GdB6 (Pm-3m, no. 221) was studied in r2SCAN, where its electrons per atom (filled shells, Gd 5d) equals 1.6, its band centre from the Fermi level (filled shells, Gd 5d) equals -4.78 eV, its electrons per atom (filled shells, Gd 4f) equals 7.1, its band centre from the Fermi level (filled shells, Gd 4f) equals -6.23 eV, its electrons per atom (filled shells, B 2p) equals 2.5 and its band centre from the Fermi level (filled shells, B 2p) equals -6.08 eV.